| crystal | space group | system | functional | ³⁵Cl nuclear quadrupole coupling constant e²qQ/h [MHz] | local spin population from Voronoi analysis [electrons] |
|---|---|---|---|---|---|
| 4H-SiC | P6<sub>3</sub>mc, hexagonal | (As<sub>Si</sub> + Cl<sub>C</sub>) complex, 4H polytype, charge +1, spin 1/2, on the hexagonal site of C and the hexagonal site of Si, about Cs symmetry, nucleus: Cl with 3 Si at 2.20 to 2.45 Å, part of the defect, 2.45 Å from the atom with the most spin | PBEsol on HSE06 geometries | 22.0 | 0.023 |